{"compound": "SbInSe3", "space_group": "R3c", "method": "DFT (LDA)", "remark": "doubtful", "average ε_∞": 17.51, "long-wavelength refractive index n_∞ averaged over polarisation directions": 4.185}
{"compound": "zinc selenide", "system": "at 1 gigapascals", "method": "DFT (LDA)", "average ε_∞": 7.531, "long-wavelength refractive index n_∞ averaged over polarisation directions": 2.744, "optical anisotropy Δn (n_e − n_o)": 0.000, "experimental value": "ZnSe (F-43m) at ambient pressure: electronic permittivity 6.2, refractive index 2.4 (at 2500 nm)"}